First-principles data

1. Li2PbF6 (lithium hexafluoroplumbate) (P-31m, #162), ion: Li, by: vacancy, directions: 1: r2SCAN+rVV10 (on a learned potential's structures, which DFT didn't relax again where its forces were small, with any size correction from that potential's own relaxations) lithium vacancy migration energy 0.50 eV